crystal	system	functional	remark	result
fluorinated (0001)-oriented alpha-phase Al2O3, fluorine areal density 10.2×10¹⁴ cm⁻²	ligand transfer F* + B(CH3)3 → CH3* + BF(CH3)2, which hands CH3 to a top Al atom (originally bonded to 2 O and 2 F), in-plane supercell area: 1.37 nm2	r²SCAN+rVV10	not checked against measurements; the starting site has a lower form	ΔE_min of the bound states found relative to the separated reactants -0.83 eV; ΔE (most strongly bound state found → separated products) 0.93 eV
F-terminated bixbyite In2O3(111) (3.4 F nm⁻²)	ligand transfer F* + SiCl2(CH3)2 → Cl* + SiFCl(CH3)2, which hands Cl to a top In atom (originally bonded to 3 O and 3 F), in-plane supercell area: 1.78 nm2	r²SCAN+rVV10	not checked against measurements	ΔE_min of the bound states found relative to the separated reactants -2.00 eV; ΔE (most strongly bound state found → separated products) 0.92 eV
α-AlF3(01-12) at the pentacoordinated surface site	ligand transfer F* + BBr3 → Br* + BFBr2, which hands Br to a top Al atom (originally bonded to 5 F), in-plane supercell area: 1.92 nm2	rev-vdW-DF2//r²SCAN+rVV10	not checked against measurements	ΔE_min of the bound states found relative to the separated reactants -1.23 eV
fluorinated ZnO(10-10) in the wurtzite structure, 11.9×10¹⁴ F/cm²	ligand transfer F* + Zn(C2H5)2 → C2H5* + ZnF(C2H5), which hands C2H5 to a top Zn atom (originally bonded to 4 F and 1 O), in-plane supercell area: 1.34 nm2	r²SCAN+rVV10	not checked against measurements; the surface is metastable, as it has a lower form	ΔE_min of the bound states found relative to the separated reactants -1.55 eV